{"compound": "Al3Y on amorphous SiO2", "method": "r²SCAN", "remark": "a learned potential made the glass", "Φm,eff [eV]": 3.686, "metal work function after separation from the dielectric [eV]": 3.305, "unrelaxed work of adhesion [J/m^2]": 1.309}
{"compound": "amorphous HfSiO4–AuPt interface", "method": "r²SCAN", "remark": "a learned potential made the glass; this method failed a lab check: effective work function on HfO₂", "Φm,eff [eV]": 5.340}
{"compound": "Re on amorphous ZrO2", "method": "r²SCAN", "remark": "a learned potential made the glass; this method failed a lab check: effective work function on HfO₂", "Φm,eff [eV]": 4.297}
{"compound": "amorphous HfSiO4–crystalline TaZrC2 interface, with 7 O/nm² at the interface", "method": "r²SCAN", "remark": "a learned potential made the glass; this method failed its lab check", "Φm,eff [eV]": 3.918}
{"compound": "amorphous ZrO2–crystalline Ir3Au interface, with 4.5 O/nm² at the interface", "method": "r²SCAN", "remark": "a learned potential made the glass; this method failed its lab check", "Φm,eff [eV]": 5.600}
{"compound": "amorphous HfO2–SrTi interface", "method": "r²SCAN", "remark": "a learned potential made the glass; this method failed a lab check: effective work function on HfO₂", "Φm,eff [eV]": 3.259}
{"compound": "crystalline Rh on amorphous ZrO2 with 4.5 O/nm² between them", "method": "r²SCAN", "remark": "a learned potential made the glass; this method failed its lab check", "Φm,eff [eV]": 5.389}
{"compound": "amorphous HfO2–Ru3Pd interface", "method": "r²SCAN", "remark": "a learned potential made the glass; this method failed a lab check: effective work function on HfO₂", "Φm,eff [eV]": 4.396}
{"compound": "amorphous Al2O3–crystalline MoWN2 interface", "method": "r²SCAN", "remark": "a learned potential made the glass; this method failed its lab check", "Φm,eff [eV]": 4.358}
{"compound": "amorphous HfO2–crystalline Ag3Nb interface, with 4.5 O/nm² at the interface", "method": "r²SCAN", "remark": "a learned potential made the glass; this method failed its lab check", "Φm,eff [eV]": 4.571}
{"compound": "amorphous ZrO2–crystalline MoYC2 interface", "method": "r²SCAN", "remark": "a learned potential made the glass; this method failed its lab check", "Φm,eff [eV]": 3.668}
{"compound": "amorphous Al2O3–crystalline Mo3NbN4 interface, with 4.5 O/nm² at the interface", "method": "r²SCAN", "remark": "a learned potential made the glass; this method failed its lab check", "Φm,eff [eV]": 5.085}
{"compound": "amorphous Al2O3–crystalline Ta interface, with 7 O/nm² at the interface", "method": "r²SCAN", "remark": "a learned potential made the glass; this method failed its lab check", "Φm,eff [eV]": 3.933}
{"compound": "amorphous SiO2–Ta3Ti interface", "method": "r²SCAN", "remark": "a learned potential made the glass", "Φm,eff [eV]": 3.940, "metal work function after separation from the dielectric [eV]": 3.656}
{"compound": "amorphous ZrO2–Co3Os interface", "method": "r²SCAN", "remark": "a learned potential made the glass; this method failed a lab check: effective work function on HfO₂", "Φm,eff [eV]": 4.463}
{"compound": "amorphous HfSiO4–crystalline WAlN2 interface, with 4.5 O/nm² at the interface", "method": "r²SCAN", "remark": "a learned potential made the glass; this method failed its lab check", "Φm,eff [eV]": 4.571}